| Formula | Symmetry | Functional | Result |
|---|---|---|---|
| tetragonal V4Si3GeS4 | I-42m | r2SCAN+rVV10 | theoretical density 4.891 g/cc; mean NN distance 2.462 angstrom; lattice parameter a 4.807 angstrom; lattice parameter c 14.37 angstrom; average distance from the V site to its 9 nearest neighbors 2.551 angstrom |
| orthorhombic SiIn | Amm2 | PBEsol | theoretical density 5.697 g/cc; mean NN distance 2.618 angstrom; lattice parameter a 3.047 angstrom; lattice constant b 10.76 angstrom; lattice parameter c 10.17 angstrom; mean first-shell distance ⟨R⟩ for the In site 2.984 angstrom |